Relaxed structures from a DFT study of interstitial Ru at the 90° Shockley partial in Si (Fd-3m)

They can include metastable forms and reference structures, such as a clean host or a free molecule. Learned potentials proposed many of the starting structures, and made any amorphous part.

The defect in the dipole's cell (RuSi576, charge +2), relaxed in r2SCAN:
577
Lattice="18.8433 -18.9121 -0.0004 21.0148 18.9121 -0.0003 0 0 15.3992" pbc="T T T"
Si 16.457 -12.988 0.03
Si 23.086 -12.993 0.044
Si 18.672 -12.21 0.031
Si 25.261 -12.157 0.042
Si 11.96 -9.797 0.017
Si 25.232 -9.82 -0.001
Si 7.477 -6.654 0.04
Si 9.706 -5.786 0.038
Si 31.786 -2.842 0.003
Si 25.539 -0.592 0.017
Si 30.868 3.557 0.011
Si 30.796 5.921 0.011
Si 33.012 6.738 0.022
Si 28.5 9.861 0.018
Si 15.16 12.176 0.022
Si 21.756 12.206 0.026
Si 17.338 13.002 0.023
Si 23.973 12.991 0.036
Si 21.009 -16.154 0.086
Si 16.563 -15.348 0.061
Si 9.694 -3.372 0.062
Si 5.067 -2.753 0.096
Si 31.471 -0.507 0.091
Si 35.364 2.767 0.062
Si 8.649 2.892 0.128
Si 4.347 3.564 0.095
Si 17.232 15.357 0.062
Si 23.869 15.353 0.075
Si 19.414 16.161 0.076
Si 4.734 -0.398 0.247
Si 37.933 -0.392 0.155
Si 2.478 0.399 0.17
Si 35.669 0.407 0.192
Si 9.088 0.614 0.53
Si 27.716 -0.484 0.82
Si 11.357 0.625 1.427
Si 15.741 -0.396 1.701
Si 13.146 -3.471 1.826
Si 15.446 -2.742 1.828
Si 22.306 -0.402 1.833
Si 18.003 0.392 1.772
Si 18.292 2.742 1.825
Si 24.998 2.712 1.835
Si 11.778 2.906 1.785
Si 27.342 3.406 1.81
Si 20.531 3.543 1.841
Si 13.993 3.595 1.806
Si 14.056 5.935 1.847
Si 15.296 -9.832 1.921
Si 21.952 -9.844 1.925
Si 28.519 -9.8 1.874
Si 17.525 -9.058 1.917
Si 10.82 -9.016 1.945
Si 24.153 -9.036 1.922
Si 30.72 -6.776 1.867
Si 17.55 -6.694 1.883
Si 24.182 -6.686 1.895
Si 13.085 -5.85 1.876
Si 19.779 -5.914 1.883
Si 26.399 -5.91 1.884
Si 32.889 -5.943 1.932
Si 19.875 -3.553 1.854
Si 26.529 -3.562 1.879
Si 22.103 -2.76 1.86
Si 28.745 -2.696 1.884
Si 24.525 0.385 1.873
Si 27.369 5.814 1.866
Si 20.641 5.904 1.873
Si 29.613 6.643 1.933
Si 16.262 6.703 1.867
Si 22.876 6.689 1.882
Si 9.689 6.796 1.865
Si 16.281 9.05 1.901
Si 29.614 9.044 1.944
Si 22.907 9.055 1.914
Si 11.9 9.817 1.868
Si 25.139 9.836 1.921
Si 18.479 9.852 1.91
Si 18.438 12.21 1.943
Si 17.695 -16.141 1.996
Si 19.897 -15.353 2.002
Si 13.101 -12.996 1.958
Si 19.788 -12.994 1.963
Si 15.327 -12.203 1.951
Si 21.99 -12.202 1.963
Si 10.828 -6.615 1.953
Si 6.321 -5.889 1.97
Si 32.8 -3.599 1.977
Si 6.245 -3.517 2.008
Si 34.955 -2.764 1.99
Si 8.466 -2.651 2.023
Ru 29.65 -0.461 1.971
Si 31.97 2.711 1.964
Si 5.441 2.763 2.031
Si 34.201 3.542 1.98
Si 7.572 3.655 2.04
Si 7.51 5.986 1.972
Si 25.111 12.21 1.955
Si 20.64 12.997 1.954
Si 20.528 15.356 1.991
Si 22.731 16.146 2.005
Si 1.404 -0.406 2.086
Si 34.51 -0.431 2.093
Si 32.181 0.346 2.148
Si 39.01 0.409 2.07
Si 5.804 0.415 2.196
Si 8.085 -0.316 2.389
Si 12.373 -0.306 3.422
Si 27.995 0.225 3.554
Si 14.667 0.405 3.602
Si 12.023 -2.647 3.742
Si 19.042 -0.405 3.725
Si 25.694 -0.421 3.713
Si 15.002 2.749 3.725
Si 10.778 3.756 3.735
Si 18.635 -9.846 3.846
Si 20.85 -9.059 3.844
Si 27.419 -9.072 3.807
Si 14.168 -9.047 3.841
Si 27.413 -6.759 3.807
Si 14.192 -6.667 3.807
Si 20.875 -6.7 3.81
Si 29.623 -6.073 3.792
Si 16.444 -5.906 3.802
Si 23.088 -5.904 3.809
Si 29.605 -3.776 3.793
Si 23.186 -3.551 3.779
Si 16.538 -3.542 3.764
Si 18.795 -2.759 3.775
Si 25.405 -2.768 3.763
Si 21.278 0.406 3.759
Si 28.409 2.599 3.761
Si 21.617 2.753 3.765
Si 17.225 3.535 3.751
Si 23.891 3.53 3.764
Si 17.33 5.893 3.787
Si 23.987 5.896 3.801
Si 10.782 6.06 3.779
Si 26.247 6.649 3.795
Si 13.002 6.742 3.775
Si 19.546 6.693 3.799
Si 26.268 9.038 3.837
Si 12.999 9.064 3.794
Si 19.575 9.055 3.83
Si 15.194 9.85 3.821
Si 21.792 9.842 3.841
Si 21.006 -16.159 3.935
Si 16.555 -15.353 3.912
Si 16.454 -12.99 3.881
Si 23.081 -13.002 3.894
Si 18.671 -12.209 3.882
Si 25.256 -12.172 3.892
Si 11.93 -9.844 3.869
Si 25.221 -9.841 3.851
Si 7.477 -6.656 3.89
Si 9.706 -5.787 3.889
Si 9.695 -3.373 3.913
Si 31.713 -2.866 3.931
Si 5.068 -2.754 3.944
Si 35.353 2.761 3.913
Si 30.722 3.393 3.869
Si 4.344 3.557 3.944
Si 30.719 5.806 3.867
Si 32.95 6.67 3.877
Si 28.499 9.859 3.869
Si 15.15 12.191 3.851
Si 21.756 12.205 3.873
Si 17.333 13.005 3.868
Si 23.973 12.989 3.883
Si 17.221 15.36 3.908
Si 23.87 15.351 3.922
Si 19.407 16.16 3.914
Si 37.895 -0.398 3.971
Si 2.478 0.395 4.016
Si 35.609 0.394 4
Si 8.652 2.892 3.978
Si 4.736 -0.4 4.095
Si 30.978 -0.634 4.156
Si 9.093 0.615 4.38
Si 11.362 0.626 5.279
Si 28.877 -0.658 5.485
Si 15.729 -0.396 5.561
Si 17.984 0.394 5.641
Si 24.642 0.399 5.643
Si 11.781 2.908 5.636
Si 28.522 -9.808 5.729
Si 30.731 -6.794 5.722
Si 17.553 -6.695 5.731
Si 24.145 -6.718 5.74
Si 26.346 -5.958 5.723
Si 13.081 -5.855 5.727
Si 19.785 -5.908 5.731
Si 26.386 -3.627 5.702
Si 13.143 -3.475 5.678
Si 19.892 -3.547 5.7
Si 28.591 -2.952 5.703
Si 15.44 -2.743 5.682
Si 22.127 -2.747 5.701
Si 22.388 -0.395 5.66
Si 18.291 2.742 5.677
Si 24.976 2.741 5.7
Si 20.53 3.545 5.693
Si 27.277 3.467 5.679
Si 13.996 3.596 5.658
Si 14.057 5.935 5.697
Si 20.641 5.905 5.723
Si 27.346 5.851 5.727
Si 16.264 6.704 5.713
Si 22.876 6.688 5.729
Si 9.69 6.79 5.718
Si 16.281 9.051 5.741
Si 11.906 9.804 5.722
Si 17.691 -16.146 5.842
Si 13.087 -13.016 5.805
Si 19.782 -13.001 5.812
Si 15.315 -12.212 5.799
Si 21.982 -12.212 5.812
Si 21.939 -9.858 5.774
Si 15.291 -9.839 5.77
Si 17.523 -9.06 5.766
Si 24.134 -9.059 5.77
Si 10.814 -9.024 5.795
Si 10.825 -6.62 5.803
Si 32.904 -5.965 5.784
Si 6.321 -5.89 5.819
Si 32.83 -3.627 5.832
Si 34.967 -2.749 5.836
Si 31.938 2.668 5.815
Si 34.17 3.522 5.824
Si 7.51 5.984 5.823
Si 29.599 6.63 5.787
Si 29.611 9.035 5.794
Si 22.907 9.054 5.761
Si 18.481 9.85 5.757
Si 25.139 9.834 5.765
Si 18.437 12.208 5.787
Si 25.112 12.208 5.801
Si 20.64 12.996 5.8
Si 20.526 15.356 5.833
Si 22.73 16.144 5.849
Si 19.893 -15.358 5.85
Si 6.245 -3.518 5.856
Si 8.467 -2.652 5.872
Si 1.391 -0.409 5.921
Si 34.52 -0.413 5.933
Si 38.987 0.402 5.892
Si 5.442 2.761 5.879
Si 7.573 3.653 5.89
Si 32.185 0.302 5.988
Si 5.808 0.415 6.042
Si 8.087 -0.317 6.237
Si 12.372 -0.306 7.278
Si 27.959 0.318 7.422
Si 14.665 0.407 7.463
Si 27.418 -6.743 7.648
Si 29.64 -6.069 7.642
Si 29.642 -3.77 7.625
Si 16.548 -3.54 7.612
Si 23.187 -3.542 7.634
Si 18.809 -2.755 7.621
Si 25.404 -2.759 7.623
Si 12.022 -2.647 7.594
Si 19.078 -0.402 7.567
Si 25.697 -0.41 7.55
Si 21.332 0.404 7.591
Si 28.39 2.657 7.607
Si 15.004 2.751 7.579
Si 21.616 2.756 7.62
Si 17.229 3.537 7.606
Si 23.876 3.544 7.628
Si 10.777 3.753 7.587
Si 17.331 5.896 7.637
Si 10.782 6.057 7.632
Si 13.002 6.738 7.627
Si 13.002 9.058 7.649
Si 16.454 -12.989 7.727
Si 23.084 -13 7.743
Si 18.671 -12.207 7.729
Si 25.259 -12.168 7.741
Si 11.93 -9.846 7.717
Si 18.635 -9.844 7.696
Si 25.224 -9.835 7.699
Si 20.85 -9.057 7.693
Si 27.422 -9.06 7.655
Si 14.169 -9.047 7.69
Si 7.475 -6.655 7.739
Si 14.196 -6.666 7.656
Si 20.877 -6.696 7.662
Si 16.449 -5.904 7.651
Si 23.09 -5.899 7.66
Si 9.705 -5.787 7.739
Si 30.727 3.382 7.725
Si 30.72 5.799 7.72
Si 23.98 5.907 7.658
Si 19.549 6.691 7.652
Si 26.232 6.673 7.655
Si 32.95 6.667 7.726
Si 19.577 9.052 7.68
Si 26.261 9.054 7.691
Si 15.201 9.834 7.67
Si 21.795 9.837 7.691
Si 28.497 9.859 7.717
Si 15.165 12.169 7.698
Si 21.757 12.202 7.72
Si 17.341 13.002 7.715
Si 23.974 12.986 7.731
Si 17.236 15.358 7.749
Si 21.01 -16.157 7.78
Si 16.555 -15.351 7.757
Si 9.693 -3.373 7.763
Si 31.764 -2.88 7.776
Si 5.068 -2.754 7.791
Si 37.916 -0.397 7.815
Si 2.479 0.396 7.849
Si 35.644 0.398 7.834
Si 35.353 2.761 7.754
Si 8.65 2.891 7.829
Si 4.347 3.559 7.792
Si 23.87 15.349 7.767
Si 19.417 16.158 7.761
Si 4.735 -0.4 7.936
Si 31.293 -0.596 8.079
Si 9.086 0.614 8.232
Si 11.353 0.626 9.13
Si 29.078 -0.622 9.183
Si 15.752 -0.396 9.41
Si 26.437 -3.594 9.545
Si 13.148 -3.472 9.526
Si 28.652 -2.902 9.524
Si 15.448 -2.741 9.53
Si 22.411 -0.391 9.517
Si 18.019 0.392 9.491
Si 24.666 0.403 9.5
Si 18.299 2.743 9.532
Si 11.778 2.907 9.487
Si 27.28 3.501 9.531
Si 13.992 3.598 9.509
Si 15.326 -12.203 9.647
Si 15.297 -9.833 9.618
Si 21.948 -9.848 9.622
Si 28.521 -9.803 9.579
Si 17.528 -9.054 9.615
Si 10.818 -9.018 9.643
Si 24.145 -9.044 9.618
Si 30.737 -6.791 9.576
Si 17.558 -6.69 9.581
Si 24.164 -6.699 9.587
Si 32.922 -5.993 9.63
Si 13.085 -5.852 9.575
Si 19.789 -5.904 9.582
Si 26.37 -5.932 9.569
Si 19.895 -3.543 9.552
Si 22.129 -2.741 9.555
Si 24.985 2.749 9.55
Si 20.54 3.54 9.554
Si 14.055 5.938 9.551
Si 20.643 5.902 9.579
Si 27.346 5.874 9.58
Si 29.604 6.64 9.635
Si 16.264 6.702 9.564
Si 22.879 6.686 9.593
Si 9.689 6.794 9.568
Si 16.284 9.047 9.594
Si 29.614 9.042 9.642
Si 22.906 9.053 9.618
Si 11.906 9.806 9.575
Si 18.483 9.848 9.606
Si 25.137 9.837 9.625
Si 18.443 12.205 9.635
Si 20.645 12.995 9.648
Si 17.702 -16.141 9.683
Si 19.902 -15.352 9.696
Si 13.1 -13.005 9.652
Si 19.789 -12.994 9.659
Si 21.989 -12.204 9.66
Si 10.828 -6.616 9.651
Si 6.318 -5.887 9.668
Si 32.87 -3.665 9.667
Si 6.24 -3.516 9.707
Si 34.996 -2.761 9.685
Si 8.463 -2.651 9.722
Si 39.026 0.409 9.726
Si 31.974 2.672 9.67
Si 5.439 2.761 9.73
Si 34.194 3.536 9.671
Si 7.571 3.653 9.74
Si 7.509 5.984 9.674
Si 25.108 12.211 9.656
Si 20.537 15.353 9.68
Si 22.737 16.143 9.697
Si 1.414 -0.407 9.763
Si 34.643 -0.408 9.802
Si 32.373 0.327 9.909
Si 5.796 0.414 9.893
Si 8.078 -0.316 10.088
Si 12.371 -0.306 11.121
Si 28.089 0.342 11.155
Si 14.664 0.406 11.301
Si 12.023 -2.646 11.44
Si 19.105 -0.402 11.428
Si 25.806 -0.407 11.375
Si 15.002 2.749 11.425
Si 28.431 2.678 11.43
Si 10.776 3.756 11.436
Si 18.644 -9.836 11.544
Si 25.228 -9.83 11.548
Si 14.175 -9.039 11.539
Si 20.859 -9.049 11.542
Si 27.425 -9.049 11.506
Si 14.199 -6.66 11.505
Si 20.887 -6.689 11.51
Si 27.426 -6.728 11.499
Si 29.644 -6.043 11.49
Si 16.453 -5.899 11.5
Si 23.103 -5.89 11.507
Si 29.661 -3.736 11.472
Si 16.551 -3.536 11.462
Si 23.207 -3.532 11.478
Si 18.813 -2.753 11.473
Si 25.431 -2.744 11.462
Si 21.374 0.395 11.463
Si 21.637 2.75 11.482
Si 17.224 3.539 11.453
Si 23.908 3.524 11.499
Si 17.329 5.898 11.489
Si 23.992 5.894 11.518
Si 10.781 6.06 11.482
Si 13 6.745 11.481
Si 19.546 6.695 11.502
Si 26.244 6.669 11.519
Si 13 9.068 11.506
Si 19.575 9.056 11.532
Si 26.265 9.052 11.549
Si 15.204 9.831 11.524
Si 21.792 9.843 11.544
Si 21.006 -16.156 11.633
Si 16.582 -15.337 11.603
Si 16.47 -12.977 11.574
Si 23.084 -12.997 11.593
Si 18.684 -12.197 11.578
Si 25.259 -12.164 11.591
Si 11.937 -9.834 11.565
Si 7.475 -6.649 11.587
Si 9.706 -5.783 11.586
Si 9.693 -3.37 11.611
Si 31.82 -2.92 11.605
Si 5.065 -2.753 11.645
Si 35.39 2.776 11.596
Si 30.758 3.41 11.564
Si 4.344 3.561 11.643
Si 30.736 5.82 11.564
Si 32.966 6.683 11.572
Si 28.499 9.867 11.565
Si 15.174 12.163 11.555
Si 21.755 12.207 11.575
Si 17.35 12.994 11.565
Si 23.972 12.99 11.586
Si 17.257 15.346 11.597
Si 23.867 15.353 11.624
Si 19.434 16.156 11.61
Si 37.994 -0.392 11.662
Si 2.467 0.396 11.712
Si 35.768 0.424 11.671
Si 8.65 2.893 11.679
Si 4.727 -0.398 11.794
Si 31.452 -0.628 11.885
Si 9.086 0.615 12.08
Si 29.269 -0.597 12.891
Si 11.356 0.624 12.977
Si 15.739 -0.395 13.25
Si 17.999 0.395 13.323
Si 11.778 2.906 13.335
Si 28.522 -9.795 13.428
Si 30.731 -6.758 13.434
Si 17.563 -6.683 13.43
Si 24.173 -6.688 13.438
Si 19.796 -5.902 13.43
Si 26.382 -5.902 13.419
Si 13.087 -5.847 13.424
Si 26.448 -3.553 13.402
Si 13.146 -3.47 13.374
Si 19.906 -3.539 13.399
Si 28.673 -2.837 13.376
Si 15.445 -2.74 13.377
Si 22.148 -2.748 13.406
Si 22.491 -0.4 13.386
Si 24.808 0.376 13.376
Si 18.293 2.744 13.376
Si 25.042 2.732 13.428
Si 20.532 3.545 13.395
Si 27.345 3.466 13.388
Si 13.992 3.595 13.357
Si 14.056 5.934 13.399
Si 20.641 5.906 13.425
Si 27.373 5.855 13.439
Si 16.262 6.704 13.417
Si 22.876 6.69 13.437
Si 9.69 6.8 13.417
Si 11.901 9.831 13.429
Si 17.698 -16.14 13.543
Si 13.122 -12.98 13.498
Si 19.789 -12.993 13.511
Si 15.344 -12.189 13.494
Si 21.99 -12.201 13.511
Si 15.306 -9.82 13.467
Si 21.952 -9.844 13.473
Si 10.824 -9.009 13.492
Si 17.536 -9.047 13.464
Si 24.151 -9.036 13.467
Si 10.829 -6.61 13.499
Si 32.929 -5.993 13.486
Si 6.32 -5.888 13.519
Si 32.885 -3.669 13.521
Si 35.011 -2.765 13.524
Si 32.022 2.722 13.499
Si 34.234 3.564 13.511
Si 7.51 5.989 13.523
Si 29.621 6.661 13.48
Si 16.281 9.051 13.452
Si 22.906 9.056 13.466
Si 29.618 9.056 13.487
Si 25.138 9.838 13.476
Si 18.481 9.85 13.46
Si 18.44 12.207 13.494
Si 25.11 12.212 13.507
Si 20.641 12.999 13.505
Si 20.529 15.358 13.542
Si 19.9 -15.352 13.551
Si 6.242 -3.516 13.558
Si 8.464 -2.651 13.572
Si 1.403 -0.404 13.638
Si 34.761 -0.402 13.606
Si 32.559 0.394 13.647
Si 39.009 0.408 13.618
Si 5.44 2.764 13.58
Si 7.571 3.657 13.59
Si 22.731 16.147 13.556
Si 5.799 0.416 13.744
Si 8.08 -0.316 13.938
Si 29.316 0.516 14.946
Si 12.372 -0.307 14.971
Si 19.079 -0.4 15.25
Si 14.665 0.405 15.15
Si 27.432 -6.712 15.348
Si 29.637 -5.987 15.348
Si 16.458 -5.892 15.349
Si 29.639 -3.662 15.347
Si 23.136 -3.613 15.344
Si 16.551 -3.532 15.308
Si 18.81 -2.752 15.316
Si 12.023 -2.647 15.291
Si 21.334 0.403 15.269
Si 15.001 2.748 15.275
Si 21.624 2.754 15.316
Si 28.639 2.77 15.269
Si 17.224 3.537 15.301
Si 23.892 3.532 15.326
Si 10.776 3.755 15.285
Si 17.329 5.896 15.339
Si 10.781 6.059 15.329
Si 13 6.742 15.326
Si 12.999 9.063 15.348
Si 18.631 -9.852 15.396
Si 20.844 -9.072 15.394
Si 14.192 -9.018 15.389
Si 27.429 -9.037 15.353
Si 20.86 -6.722 15.363
Si 14.208 -6.645 15.354
Si 23.071 -5.947 15.365
Si 25.353 -2.905 15.365
Si 23.989 5.898 15.356
Si 19.545 6.694 15.351
Si 26.246 6.657 15.362
Si 26.268 9.044 15.395
Si 19.575 9.056 15.383
Si 15.197 9.839 15.382
Si 21.792 9.843 15.393
